Relaxed structures from a DFT study of the aqueous cleavage of the Si-N bond of Si(OH)F2-NHSiH3 (a cluster model of silicon nitride) by HF with HCl; 3 further explicit waters, its parts already together

They can include metastable forms and fragments. Learned potentials proposed many of the starting structures.

The reactants' complex (1 Cl, 3 F, 13 H, 1 N, 4 O and 2 Si atoms, singlet), relaxed in B3LYP-D4 in a continuum of water:
24
pbc="F F F"
O -1.703 -0.627 0.41
Si -1.358 -1.506 -0.91
F -1.742 -3.01 -0.506
F -2.371 -1.177 -2.108
N 0.225 -1.337 -1.439
Si 0.953 -1.651 -2.993
F 2.021 -0.061 0.772
Cl -1.583 2.374 0.088
O -0.552 1.924 3.016
O 0.08 -0.429 2.416
O 1.432 1.939 -0.336
H -1.72 0.372 0.31
H 0.877 -1.015 -0.714
H 2.094 -2.587 -2.847
H 1.452 -0.398 -3.61
H -0.091 -2.252 -3.854
H -1.261 1.985 3.676
H -0.641 -0.666 1.767
H -0.959 2.21 2.161
H -0.172 0.542 2.746
H 0.905 -0.327 1.846
H 1.766 0.877 0.277
H 1.893 2.707 0.042
H 0.457 2.113 -0.211

The products' complex (1 Cl, 3 F, 13 H, 1 N, 4 O and 2 Si atoms, singlet), relaxed in B3LYP-D4 in a continuum of water:
24
pbc="F F F"
O 1.59 -0.394 -2.985
Si 0.253 -0.624 -2.035
F -1.073 0.318 -2.244
F -0.402 -1.801 -3.063
N -1.098 1.529 0.865
Si -2.766 0.941 0.383
F 0.86 0.588 -0.959
Cl -0.621 -0.184 3.453
O 2.961 0.369 0.812
O 0.211 -1.677 -0.725
O 1.307 -1.427 1.573
H 1.613 -0.95 -3.778
H -1.058 2.548 1.006
H -3.161 1.712 -0.808
H -2.627 -0.503 0.143
H -3.615 1.244 1.55
H -0.357 1.287 0.177
H -0.117 -2.568 -0.921
H 2.025 -0.713 1.385
H 3.058 1.133 1.403
H 0.826 -1.552 0.674
H 2.374 0.67 0.089
H -0.825 1.076 1.776
H 0.642 -1.022 2.229

An intermediate (1 Cl, 3 F, 13 H, 1 N, 4 O and 2 Si atoms, singlet), relaxed in B3LYP-D4 in a continuum of water:
24
pbc="F F F"
O -0.934 1.484 0.662
Si 0.532 0.43 0.8
F 1.369 1.471 -0.199
F -0.363 -0.705 1.616
N 2.082 -0.722 0.924
Si 2.256 -2.174 -0.155
F 1.026 1.21 2.186
Cl -3.744 0.476 0.694
O -2.186 -1.644 -0.903
O 0.047 -0.478 -0.758
O -0.975 3.479 -0.989
H -1.869 1.1 0.709
H 2.914 -0.126 0.814
H 3.456 -2.89 0.334
H 2.467 -1.696 -1.531
H 1.055 -3.01 0.007
H -0.938 2.255 -0.001
H 2.131 -1.035 1.903
H -2.788 -1.048 -0.383
H -2.184 -2.49 -0.427
H -0.86 -0.99 -0.812
H 0.19 -0.006 -1.595
H -0.838 3.201 -1.909
H -1.846 3.909 -0.986

An intermediate (1 Cl, 3 F, 13 H, 1 N, 4 O and 2 Si atoms, singlet), relaxed in B3LYP-D4 in a continuum of water:
24
pbc="F F F"
O 1.719 -1.058 0.655
Si 2.084 0.012 -0.568
F 3.381 -0.896 -1.099
F 1.375 -0.052 -2.031
N 0.575 1.081 0.022
Si 0.552 2.853 -0.373
F 3.041 1.301 -0.291
Cl -2.368 0.554 -1.317
O -1.544 -2.426 -1.067
O -2.178 0.03 1.754
O -0.67 -1.978 1.282
H 2.326 -1.813 0.729
H 0.254 -1.613 1.135
H -0.819 3.34 -0.13
H 0.931 2.983 -1.792
H 1.513 3.517 0.527
H -1.004 -2.245 0.337
H -2.391 0.28 0.821
H -0.829 -2.635 -1.69
H -1.825 -1.501 -1.291
H 0.475 0.971 1.04
H -3.027 -0.202 2.162
H -1.27 -1.183 1.558
H -0.301 0.681 -0.373

The reactants' complex (1 Cl, 3 F, 13 H, 1 N, 4 O and 2 Si atoms, singlet), relaxed in B3LYP-D4 in a continuum of water:
24
pbc="F F F"
O 1.065 -1.689 0.643
Si 1.534 -0.651 -0.455
F 3.071 -0.26 -0.36
F 1.332 -1.236 -1.916
N 0.654 0.89 -0.38
Si 0.688 2.075 -1.788
F -1.422 -3.955 -0.332
Cl -0.233 -0.766 3.165
O 1.301 1.81 2.1
O -2.001 -1.756 -1.264
O -1.84 0.185 0.629
H 0.652 -1.437 1.53
H -0.357 0.685 -0.127
H 2.101 2.166 -2.198
H 0.158 3.335 -1.241
H -0.172 1.482 -2.827
H 0.879 1.084 2.616
H -2.045 -1.059 -0.562
H 2.241 1.779 2.339
H 0.99 1.377 0.515
H -2.877 -1.77 -1.68
H -1.664 -3.062 -0.699
H -1.538 -0.092 1.527
H -2.515 0.868 0.767

An intermediate (1 Cl, 3 F, 13 H, 1 N, 4 O and 2 Si atoms, singlet), relaxed in B3LYP-D4 in a continuum of water:
24
pbc="F F F"
O -0.866 -0.779 0.299
Si -0.356 -0.978 -1.228
F -1.031 -1.974 -2.317
F 0.986 -0.234 -1.759
N 0.736 -2.449 -0.62
Si 1.671 -2.187 0.925
F 1.209 2.846 0.124
Cl -2.459 1.418 1.808
O -1.337 2.59 -0.852
O -1.406 0.353 -1.875
O 0.585 1.848 2.237
H -0.404 2.786 -0.612
H 0.125 -3.269 -0.497
H 0.777 -2.548 2.038
H 2.091 -0.775 0.959
H 2.839 -3.09 0.858
H 1.374 -2.724 -1.378
H -1.354 1.357 -1.466
H -1.78 2.405 0.013
H -1.468 -0.065 0.623
H -0.391 1.671 2.183
H 0.977 2.409 1.017
H 1.002 0.979 2.358
H -1.519 0.411 -2.839

An intermediate (1 Cl, 3 F, 13 H, 1 N, 4 O and 2 Si atoms, singlet), relaxed in B3LYP-D4 in a continuum of water:
24
pbc="F F F"
O 1.661 0.005 0.968
Si 0.312 -1.035 1.344
F 1.202 -2.45 1.34
F -1.142 -1.862 1.578
N 0.047 -1.2 -0.57
Si -1.383 -2.13 -1.172
F 0.494 -0.784 2.99
Cl -0.082 3.378 1.813
O 1.542 2.119 -0.351
O -0.835 0.509 1.233
O -0.176 1.368 -2.144
H 2.235 0.173 1.73
H 0.906 -1.622 -0.946
H -1.275 -2.125 -2.648
H -2.602 -1.417 -0.752
H -1.303 -3.51 -0.663
H 1.65 1.204 0.17
H 0.096 1.375 -3.076
H 0.012 -0.265 -1.011
H 0.895 1.917 -1.108
H -1.728 0.373 1.592
H -0.542 1.435 1.496
H 1.038 2.702 0.304
H -1.022 1.843 -2.116
